Simulation summary

formula  space group  case  functional  remark  result
CH2 adsorbed on the silicon-terminated (021) face of the C49 polymorph of TiSi2 (a axis shortest, b axis longest)  -  -  r2SCAN+rVV10//rev-vdW-DF2  the same calculation in rev-vdW-DF2 missed its lab check  formation energy (against CH4(g) and H2(g)) 0.61 eV
hydroxylated monoclinic ZrO2(-111), with 4.5 bridging OH per nm²  -  reaction O-H* + RuCpEt(CO)2 → O-Ru(C5H5)(CO)2* + C2H6 (RuCpEt(CO)2 = dicarbonyl(cyclopentadienyl)(ethyl)ruthenium), 1.33 nm² cell, gas at 10 Pa  transition-state theory on optB88-vdW//r2SCAN+rVV10  r2SCAN+rVV10 missed its lab check on sticking probabilities; the saddle may be that of another motion; with estimated vibrations  log10 of the net rate per site in s⁻¹, ignoring competing reactions (150 °C) -9.7; log10 of the net rate per site in s⁻¹, ignoring competing reactions (250 °C) -8.0; log10 of the net rate per site in s⁻¹, ignoring competing reactions (350 °C) -6.8; log10 of the net rate per site in s⁻¹, ignoring competing reactions (450 °C) -6.0
reaction tmm* → CH2C(CH)CH2* + H* on Mo(111)  -  tmm: trimethylenemethane  rev-vdW-DF2  this method missed its lab check  activation barrier from the adsorbed reactant 0.87 eV
CH-for-S substitution in a free-standing octahedral (1T) HfS2 monolayer  -  -  dielectric-dependent range-separated hybrid r2SCAN  one charge is never the lowest in HSE06 (negative U); such values missed their lab check  transition level above valence band (+1/0) 1.47 eV; transition level below conduction band (+1/0) 1.58 eV; transition level relative to the vacuum level (+1/0) -6.02 eV
conversion of aqueous [In(C2H3O2)(H2O)5]²⁺ to [In(C2H3O2)2(H2O)4]⁺ by uptake of C2H3O2⁻ and loss of H2O  -  ligand, in any protonation state: acetate  PBE0-D3(BJ)/SMD//B3LYP-D4 with no outer waters  the same calculation in ωB97M-V/SMD missed its lab check; the method's mean absolute error on like measurements is 8.8 log units  log10 of the binding constant at 25 °C 10.5
alpha-GaN  -  Va_N-mediated O_N diffusion, path: the lowest for long-range travel within one plane, charge +2  DFT (r2SCAN)  the pair may not be bound; not checked against measurements  migration barrier 4.01 eV
gaseous SF5⁺  -  singlet, cation of: sulfur pentafluoride  ωB97X-D3(BJ)  -  Hirshfeld charge on the S atom 0.79 e; least positive Hirshfeld charge on one F atom 0.00 e; most positive Hirshfeld charge on one F atom 0.07 e
P21/c monoclinic phase of ZrO2 with Sr dopants at 3.12% of cation sites and charge-neutralizing O vacancies at 1.56% of sites  -  on a (001) polar-phase template at -2% epitaxial strain, in its own energetically favored orientation, one Zr31SrO63 quasirandom configuration  HSE06 on r2SCAN+rVV10 geometries  not checked against measurements  highest filled level relative to the polar Pca21 film's (aligned at the anions) -0.08 eV; lowest empty level relative to the polar Pca21 film's (aligned at the anions) 0.04 eV
Hf2Si2O5N2 in non-crystalline form  -  reaction Hf-N + NH3 → Hf-NH2 + H-N of one molecule with one Hf-N bond, one typical site, bond length 2 Å, attacked Hf bound to 5 O and 1 N, leaving N bound to 2 Si and 1 Hf with angles of 100° and 139° to that bond  r2SCAN+rVV10  this method missed its lab check on reaction energies; a learned potential made the glass; other bonds change too; the search is unsure in glasses with a metal; the attacked bond doesn't fully break  reaction energy (from the free gas and the empty glass, negative if favourable) 0.26 eV
In-Ga-Zn oxide (amorphous, 4:2:3 metal atomic ratio)  -  O atom (bonded to 2 In and 1 Zn at 1.89 to 2.07 Å), quenched, defect-free, sample ID 3  r2SCAN with semicore states  such values missed their lab check; a learned potential made the glass  quadrupole coupling C_Q of ¹⁷O 5.29 MHz
loss of one H atom from adsorbed CH3NH2 to the Ru(10-15) surface, leaving CH2NH2* and H*  -  -  harmonic transition-state theory on optB88-vdW//rev-vdW-DF2  the same calculation in rev-vdW-DF2 missed its lab check on barriers  log10 of the forward rate constant in s⁻¹ (200 °C) 7.3; log10 of the forward rate constant in s⁻¹ (300 °C) 8.1; log10 of the forward rate constant in s⁻¹ (400 °C) 8.6; log10 of the backward rate constant in s⁻¹ (300 °C, per site at unit coverages) 4.2; log10 of the reaction probability per collision from the gas (300 °C) 0.0
the Σ41 (443)[1-10] symmetric tilt grain boundary in fcc Al  -  -  DFT (PBEsol)  not checked against measurements  work of separation 1.64 J/m²
isolated slab of 6 cation layers cleaved from bulk rutile SnO2 (P42/mnm) along the (101) plane  -  biaxially strained by +2%, no adsorbates  r2SCAN on r2SCAN+rVV10 geometries  not checked against measurements  surface energy (mean of both faces, relative to the equally strained crystal) 1.76 J/m²; energy relative to the bulk rutile (P42/mnm) phase without strain 539.2 meV per cation; energy of the equally strained crystal that it was cut from relative to the bulk rutile (P42/mnm) phase without strain 20.8 meV per cation; magnitude of the difference between its faces' vacuum levels 0.00 eV
o-HfO2  Pca2_1  H in an interstitial position, charge 0, spin 1/2, about C1 symmetry, nucleus: Hf with 7 O at 2.05 to 2.22 Å, 4.6 Å from the atom with the most spin  hybrid DFT (HSE06)  this charge is never the stable one; the electron may be partly the host's own  net spin on the atom (in its Voronoi cell) 0.014 electrons; net s spin on the atom (in its PAW sphere) 0.001 electrons; net p spin on the atom (in its PAW sphere) 0.001 electrons; net d spin on the atom (in its PAW sphere) 0.013 electrons
antiperovskite Sc3TlC  -  r2SCAN-relaxed structure  HSE06 + Boltzmann transport with a constant mean free path  the same calculation in r2SCAN missed its lab check; its Fermi surface is small, so slight doping could change this greatly  apparent carrier density from the size of the mean Hall coefficient at 295 K 0.0237 ×10²² cm⁻³; Hall mobility at 295 K per nm of mean free path 7.19 cm²/(V s)
InGaZnO4  P2/m  complex of a Ga-on-Zn antisite defect and a vacant O site, ordered cation arrangement, at the O site with 3 In and 1 Zn nearest neighbours, mean distance 2.12 Å, net magnetization 1 μB in charge state +2 and 0 μB in charge state +1, metastable structure in charge state +1  hybrid DFT (HSE06)  one charge is never the lowest (negative U); the pair isn't bound at some charges; such values missed their lab check  relaxation energy (charge +2, from the geometry of charge +1) 1.51 eV; relaxation energy (charge +1, from the geometry of charge +2) 0.99 eV
In-Ga-Zn oxide (amorphous, 2:2:1 metal atomic ratio)  -  H atom (of a hydroxyl; nearest O at 0.976 and 2.04 Å; its O has Zn at 2.00 Å (which has 4 O), In at 2.18 Å (6 O)) at interstitial H (charge +1; as a hydroxyl; nearest metals Zn at 2.4 Å, Zn at 2.4 Å, In at 2.7 Å, In at 3.4 Å and Ga at 3.5 Å)  LAK on r2SCAN geometries  such values missed their lab check, which had only other elements; a learned potential made the glass  quadrupole coupling C_Q of ²H 0.264 MHz; field-gradient asymmetry η 0.07
intermediate in the aqueous cleavage of the Si-H bond of SiH2(GeH3)-H (a cluster model of SiGe) by F⁻  -  3 further explicit waters, etchant at 1 mol/L, associative path; at this point: adduct  B3LYP-D4/C-PCM  -  Si-H distance (bond to the leaving group) 1.487 Å; Si-F distance (new bond) 1.898 Å; angle between the new bond and the bond to the leaving group 87 degrees
intermediate 1 in the scission of the Si-Sn bond of SiGeSn (cluster model Si(OH)3-SnH3) by the HF2⁻ anion in an aqueous medium  -  3 further explicit waters, etchant at 1 mol/L, associative path; at this point: adduct  ωB97M-V/SMD//B3LYP-D4  -  Si-Sn Wiberg bond order (bond to the leaving group) 0.57; intrinsic atomic orbital charge on the central Si 1.73 e; intrinsic atomic orbital charge on the leaving Sn 0.06 e; Si-F Wiberg bond order (new bond) 0.50
the gas-phase reaction ZrCl4(PH3) → ZrCl4 + PH3  -  -  PBE0-D3(BJ)  not checked against measurements  bond dissociation enthalpy at 298 K 44.9 kJ/mol; reaction entropy at 298 K and 1 bar 132 J/(mol K)
gaseous BCl3  -  -  PBE0-D3(BJ)  -  B-Cl distance (centre to ligand) 1.737 Å; intrinsic atomic orbital charge on the central B 0.14 e; Bader charge on the central B 2.07 e
polar Pca2₁ phase of ZrO2 with 3.12 cat.% La and 3.12 cat.% Nb  -  zero stress, one Zr30LaNbO64 SQS supercell, best unconstrained minimum-energy path found for switching 32 f.u.  DFT (LDA)  not checked against measurements  switching barrier 25.4 meV per formula unit
amorphous SiO2 surface carrying 4.1 × 10¹⁴ OH/cm²  -  band of the antisymmetric deformation of CH3 bonded to N (4 modes per cell) at the reacting site after the step O-H* + O-Hf(C5H5)(NMe2)2* → (O)2Hf(C5H5)(NMe2)* + HNMe2 (earlier: HfCp(NMe2)3 binds at O-H and loses NMe2 as HNMe2), 1.5 nm² supercell  r2SCAN+rVV10  such values missed their lab check in r2SCAN+rVV10; one small patch, and a learned potential made the glass; the product may have lower forms  harmonic wavenumber (intensity-weighted mean) 1489 cm-1; harmonic wavenumber with D in place of H 1069 cm-1
AlH2I adsorbed on Al/Co-terminated CoAl(110)  -  -  rev-vdW-DF2  some starts fell apart, so it may be short-lived  zero-point energy change on adsorption 0 eV; net Bader charge on the adsorbate 0.34 e; work function change on adsorption (one adsorbate per 0.91 nm²) 0.04 eV; highest harmonic wavenumber of the adsorbate 1775 cm-1